- rock-salt SrTe: DFT-PBE G_Hill 20.22 GPa, Hill-averaged Young's modulus 50.21 GPa, second-order elastic constant C11 75.10 GPa, second-order elastic constant C12 11.00 GPa, second-order elastic constant C44 14.73 GPa
- Ta2Nb2VN5 [C2/m, monoclinic], at a pressure of 9 GPa: DFT-PBEsol cell volume per atom 10 A^3/atom
- Al4HfTiO10 [Amm2], +2.4% biaxial strain in the (001) plane: MACE-MPA-0+D3(BJ) (machine-learned potential) cell volume per atom 11 A^3/atom
- ZrTa2W3C6 [Cm]: DFT-PBE cell volume per atom 11 A^3/atom